Computed values

1. Mg2SSe in R-3m, at 5 GPa: mBEEF calculated direct gap Eg,dir 3.740 eV
2. MgZn4Se5 in I-4m2: HSE06 hybrid DFT calculated direct gap Eg,dir 2.532 eV, orientationally averaged effective hole mass (harmonic average) 0.345 m₀, arithmetic mean of the Voigt and Reuss shear moduli 25.91 GPa, polycrystalline Young's modulus (Hill) 67.85 GPa, elastic modulus C11 101.4 GPa, elastic modulus C12 27.69 GPa
3. 4H-SiC: GW (G0W0@HSE06) calculated direct gap Eg,dir 4.693 eV; vs experimental value: SiC (3C, F-43m): smallest direct gap = 6.0 eV (298 K)
4. GaAlN2 in R-3m, +2.4% uniaxial strain along [11-20]: HSE06 hybrid DFT calculated direct gap Eg,dir 3.926 eV